When Li2Cu(AsO4)(CO3) in P21/m is calculated with r²SCAN, the electrons per atom (filled shells, As 4p) is 1.2, the band centre from the valence band top (filled shells, As 4p) is -5.20 eV, the electrons per atom (filled shells, O 2p) is 4.9 and the band centre from the valence band top (filled shells, O 2p) is -3.12 eV. When C28H22Cl2N4O8Re2 in P-1 is calculated with r²SCAN+rVV10, the mean Bader basin volume (N) is 12.1 Å³, the mean Bader basin volume (H) is 6.4 Å³, the mean Bader basin volume (Re) is 13.9 Å³, the mean Bader basin volume (C) is 10.0 Å³, the mean Bader basin volume (O) is 18.4 Å³ and the mean Bader basin volume (Cl) is 33.4 Å³. When Sr3ZnTa2O9 in P-3m1 is calculated with r²SCAN, the electron density of states mass is 0.88 m_e, the effective density of conduction states at 300 K is 2.1e+19 per cm³, the distance to the next conduction band is 0.14 eV, the hole mass is 0.98 m_e, the hole density of states mass is 8.2 m_e and the effective density of valence states at 300 K is 5.9e+20 per cm³. When ZnAlCrS4 in Imma is calculated with r²SCAN, the electron mass (along a) is 0.52 m_e, the electron mass (along b) is 0.74 m_e and the electron mass (along c) is 1.7 m_e. When PdAgAu6 in Amm2 is calculated with r²SCAN, the unscreened plasma energy of free electrons is 7.18 eV, the lowest plasmon is 22.57 eV, the plasmonic quality −ε1/ε2 at 633 nm is 0.89, the sunlight absorbed by an opaque piece is 28 %, the daylight through a 10 nm film is 37 % and the width of hyperbolic range is 0.00 eV. We ran r²SCAN on Sc3NiPd2 in P-3m1 and found that its states at the Fermi level is 0.62 per eV per atom. When ZrH2Cl6 in C2/c is calculated with r²SCAN + SOC, the r2SCAN gap with the coupling is 3.80 eV. When Ba2UO2(PO4)2 in P-1 is calculated with r²SCAN shifted to the HSE06 gap, the onset of direct absorption at 1 per μm is 4.24 eV, the theoretical onset above band gap is 0.02 eV, the onset of direct absorption at 10 per μm is 4.65 eV, the direct absorption at 589 nm is 0.00 per μm and the efficiency of an ideal solar cell 0.5 μm thick by direct absorption is 0.0 %. We ran r²SCAN+rVV10 on C4H5IN4O2 in P-1 and found that its mean electron mass is 6.60 m_e. When Ba2W3O10 in C2/m is calculated with r²SCAN+U, the mean Bader basin volume (Ba) is 22.7 Å³, the mean Bader basin volume (W) is 9.4 Å³ and the mean Bader basin volume (O) is 13.1 Å³. When Zn2Ga5Al2 in P-1 is calculated with r²SCAN, the elastic constant (C44) is 10.1 GPa, the elastic constant (C55) is 14.3 GPa, the elastic constant (C66) is 21.4 GPa, the elastic constant (C14) is -2.7 GPa, the elastic constant (C15) is 3.3 GPa and the elastic constant (C16) is -0.7 GPa. We ran r²SCAN on La2Ni2Sn in C2/c and found that its volume is 22 Å³/atom. When C2H3BF4LiN in P21/c is calculated with r²SCAN+rVV10, the mean electron mass is 8.10 m_e. We ran r²SCAN+rVV10 on BaCuBiSb in P4/nmm and found that its permittivity at 633 nm (ε1) is 2.2 and its permittivity at 633 nm (ε2) is 3.5. When Hf4CrZn3 in P4/mmm is calculated with r²SCAN, the shear modulus is 58.2 GPa, the Young's modulus is 151 GPa, the Poisson ratio is 0.30, the density is 11.4 g/cm³, the hydrostatic bulk modulus is 125 GPa and the universal anisotropy index is 1.6. When La3Ga5NbO14 in C2 is calculated with r²SCAN shifted to the HSE06 gap, the refractive index at 589 nm (nearly perpendicular to the bc plane) is 1.98, the refractive index at 589 nm (along b) is 1.99 and the refractive index at 589 nm (at 3° from c) is 2.42.